| formula | symmetry | system | theory | remark | result |
|---|---|---|---|---|---|
| In7AlAs8 | I-4m2 | neutral missing In atom (site 1 of 3), pure-element reservoirs, 32-atom supercell | HSE06 | doubtful: it includes the strain energy of another functional's geometry | formation energy E_f 4.26 eV |
| Pd13In3 | Amm2 | neutral missing Pd atom (site 5 of 7), 32-site supercell | vdW-DF-cx | - | DOS near EF (about ±0.4 eV) 0.856 states/eV per atom |